Computed values

compound; case; functional; remark; result
slab model of the tetragonal HfO2 (110) surface (P42/nmc, free-standing, 6 cation layers); indexed on a 3.6 × 3.6 × 5.2 Å cell, at +3% biaxial strain, bare, held to its symmetry; HSE06 on r²SCAN+rVV10 geometries; "not checked against measurements; keeps its phase only while its symmetry is held; the k-mesh can miss a band edge"; bulk-referenced electron affinity (average of the two surfaces) 2.55 eV
a free-standing (100) film of 4 cation layers cut from antipolar orthorhombic (Pbca) ZrO2; indexed on a 10.1 × 5.3 × 5.1 Å cell, bare; one-shot HSE06 on r²SCAN+rVV10 orbitals and geometries; "not checked against measurements; the k-mesh can miss a band edge"; bulk-referenced electron affinity (average of the two surfaces) 2.92 eV
a free-standing (110) film of 8 cation layers cut from polar orthorhombic (Pca21) Hf0.5Zr0.5O2; polar axis c, Hf and Zr in alternate planes, with 1 × (3 O replaced by 2 N) on each face per 37 Å² cell; r²SCAN+rVV10; "not checked against measurements; the k-mesh can miss a band edge"; "electron affinity (EA) from the bulk conduction band minimum, higher-vacuum-level face 1.43 eV; E_vac − E_CBM(bulk) at the face with the lower vacuum level 1.08 eV"
free-standing brookite TiO2(001) slab with 6 cation layers; indexed on a 9.2 × 5.4 × 5.1 Å cell, with 2 × (O replaced by NH) on each face per 50 Å² cell; one-shot HSE06 on r²SCAN+rVV10 orbitals and geometries; "not checked against measurements; sensitive to the arrangement of H; one-shot gaps come out too wide in this compound; the k-mesh can miss a band edge"; bulk-referenced electron affinity (average of the two surfaces) 3.20 eV
free-standing α-Al2O3(10-10) slab (corundum, R-3c) with 6 cation layers; indexed on a 4.8 × 4.8 × 13.0 Å cell, bare; r²SCAN+rVV10; "not checked against measurements; the k-mesh can miss a band edge"; bulk-referenced electron affinity (average of the two surfaces) 0.87 eV
free-standing (100) film of 2 cation layers cut from body-centred tetragonal (P42/mnm) ZnO; indexed on a 5.5 × 5.5 × 3.3 Å cell, bare; one-shot HSE06 on r²SCAN+rVV10 orbitals and geometries; "not checked against measurements; the k-mesh can miss a band edge"; bulk-referenced electron affinity (average of the two surfaces) 4.26 eV
freestanding (100)-oriented cubic fluorite CeO2 (Fm-3m) film 6 cation layers thick; bare; r²SCAN+rVV10; "not checked against measurements; the k-mesh can miss a band edge"; bulk-referenced electron affinity (average of the two surfaces) 5.38 eV
(110) slab in vacuum with 6 cation layers cleaved from bulk α-PbO2-type SnO2 (space group Pbcn); indexed on a 4.7 × 5.7 × 5.2 Å cell, bare; one-shot HSE06 on r²SCAN+rVV10 orbitals and geometries; "not checked against measurements; a one-shot gap may be too wide; the k-mesh can miss a band edge"; "mean electron affinity of the two faces 5.55 eV; computed band gap (counting any surface states) 2.76 eV"
a free-standing (01-11) film of 4 cation layers cut from hexagonal (P-3m1) La2O3; indexed on a 3.9 × 3.9 × 6.1 Å cell, bare; r²SCAN+rVV10; "not checked against measurements; the k-mesh can miss a band edge"; bulk-referenced electron affinity (average of the two surfaces) 0.92 eV